r²SCAN+U run on Cu3HgMnAsO6 [C2] finished: atomic volume = 12.8 A^3/atom
r²SCAN+rVV10 run on PdGaS3 [Pbam] finished: formation energy = -0.53 eV/atom
r²SCAN run on Mn2Cu2ZnAl [C2/m] finished: formation energy = -0.17 eV/atom
r²SCAN+rVV10 run on RuIrTaSe6 [P1] finished: volumetric mass density = 8.08 g/cm³, energy relative to the most stable decomposition products = 114 meV per atom, E_coh = 4.88 eV/atom